First-principles data

| Crystal | Symmetry | Case | Functional | Result |
|---|---|---|---|---|
| tetragonal lead(II) titanate | - | +1% uniaxial strain along [100] | GLLB-SC | calculated smallest direct gap 4.115 eV |
| KCdPO4 | I-4 | - | r²SCAN | volume 17.9 Å³/atom |
| Ta$_{3}$ZrN$_{4}$ | P$\bar{6}$m2 | - | LDA (VWN) | calculated band gap 0.00 eV |
| δ-Sb$_{2}$Te | - | +0.8% uniaxial strain along [1-100] | HSE06+D3(BJ) | density of states within about 0.2 eV of the Fermi level 0.071 states/eV per atom; energy relative to the unstrained cell 0.313 meV/atom; uniaxial stress, positive in tension 0.466 GPa |